Formula & Case & Functional & Remark & Work function of the surface without the monolayer [eV] \\
\hline
bare (110) surface of RuO2 & ordered monolayer of the alcohol C4H10O (R-OH → RO* + H*, R = butyl, H* on a surface anion), 5.1 molecules per square nanometre, with 2 in the computational cell & BEEF-vdW on rev-vdW-DF2 geometries & not checked against measurements; r2SCAN+rVV10's magnetism here may be an artefact & 5.78 \\
bare Al(111) & ordered monolayer of the phosphonic acid C8H19O3P (R-PO(OH)2 → RPO3* + H2, R = octyl), 4.84 molecules per nm², 1 per cell & rev-vdW-DF2 & not checked against measurements & 4.32 \\
clean iridium (111) surface & ordered monolayer of the alkyne C12H5F17 (R-C≡CH → RCC* + ½ H2, R = 1H,1H,2H,2H-perfluorodecyl), 2.62 molecules per square nanometre, with 1 in the computational cell & BEEF-vdW on rev-vdW-DF2 geometries & not checked against measurements & 5.72 \\
clean gold (111) surface & ordered monolayer of the thiol C11H24OS (R-SH → RS* + ½ H2, R = 11-hydroxyundecyl), 3.92 molecules per square nanometre, with 2 in the computational cell & BEEF-vdW on rev-vdW-DF2 geometries & not checked against measurements; without the herringbone reconstruction & 5.39 \\